S₄TeZn₅ (I-4m2) | AM05 (remark: doubtful: the pseudopotential, basis or grid may have caused an error) | harmonic mean of the directional hole effective masses 0.427 m_0
(100) Mo₂TaW₂ surface (C2/m), 19.4-Å-thick slab | r²SCAN | ⟨dNN⟩ 2.684 angstrom | slab thickness between the outermost nuclei 17.90 angstrom | minimum distance between any two atoms 2.599 angstrom
(10-10) C₂HfZr surface (R-3m), 5.7-Å-thick slab | r²SCAN | electron work function 3.94 eV
CdHg₂S₂Se₂Zn (Pmm2) | PBE0 (remark: doubtful: it includes the strain energy of another functional's geometry) | mixing enthalpy with respect to Pmm2 Cd₃ZnS₂Se₂ and Pmm2 Hg₃ZnS₂Se₂ -5.860 meV per atom
PdNiSi2 (P21/m), (110) surface, 8.6 Å film | PBEsol | calculated energy band gap 0.00 eV
(10-10) MoN₂V surface (P6₃/mmc), 9.7-Å-thick slab | LDA (remark: doubtful: it includes the strain energy of another functional's geometry) | specific surface energy 3.12 J/m2
Li₂NbO₆Ta (R3) | MACE-MPA-0 (machine-learned potential) | atomic volume 11.0 Å³ per atom
(001) tetragonal MoSi₂ surface, 15.6-Å-thick slab | SevenNet-l3i5 (machine-learned potential) | specific surface energy 1.66 J/m2
O₂Si (P1), substitutional Ga on the Si site (site 4 of 4), 1 out of 8 | PBEsol | calculated width of the largest electronic gap close to EF 5.269 eV | calculated occupied-unoccupied gap 0.000 eV [experimental value: undoped O2Si (amorphous): band gap 8.9 eV (approximate)]
InGa2As3 (Imm2), (100) surface, 10.2 Å film | r2SCAN+D3(BJ)-ATM | electron affinity χ 4.02 eV
MnCdPI (P3m1), (11-20) surface, 5.9 Å film | PBE (remark: doubtful: the cells may differ in a second way, such as a distortion that only some of them made, so their differences needn't come from the stated change) | electron work function 4.62 eV
Ga₄S₂SeTe, ultrathin sheet | PBEsol | formation energy per atom -0.52 eV atom⁻¹
AsBa₂Br₂K (Amm2), substitutional Lu on the Ba site, 1 out of 8 | MACE-MPA-0 (machine-learned potential) | substitution energy E_sub 0.51 eV
InN₄Sc₃ (P-43m) | SCAN | mixing enthalpy with respect to F-43m ScN and F-43m InN -1.442 meV per atom
(100) GeSbTi surface (P4/nmm), 5.5-Å-thick slab | SevenNet-0 (machine-learned potential) | specific surface energy 1.01 J/m2
HfSe₆TiZr (P312), ultrathin sheet, 1-layer-thick film | PBE+D3(BJ) | electron affinity χ 5.23 eV
Ga2SeS (P3m1), sheet, 1 layer | HSE06@PBE (remark: doubtful) | electron affinity χ 3.62 eV
(100) AgBaNiP₂ surface (I-4m2), 6.2-Å-thick slab | PBEsol | mean density of states in a window of roughly ±0.2 eV centred on EF 0.585 states/eV per atom
KRbAu2 (Fm-3m), (110) surface, 14.5 Å film | PBE | VBM depth below vacuum 3.41 eV
As₂MoP₂W (Cm), substitutional Te on the As site (5-fold site), Te doping level: 25% | rSCAN | mean density of states in a window of roughly ±0.4 eV centred on EF 0.292 states/eV per atom
Pt₂Th (Fd-3m), substitutional Lu on the Th site, 1 out of 8 | r2SCAN+SOC (remark: doubtful: it includes the strain energy of another functional's geometry) | substitution energy E_sub -0.54 eV
(11-20) delafossite CuLaO₂ surface, 5.7-Å-thick slab | HSE06 | calculated smallest valence-to-conduction band gap at the same k-point 3.049 eV
(010) SiTi surface (Cmmm), 12.3-Å-thick slab | r2SCAN+rVV10 | electron work function 3.62 eV
GeSb₂Te₄ (R3m), ultrathin sheet, 1-layer-thick film | rev-vdW-DF2 | cleavage energy Ecl 0.42 J/m2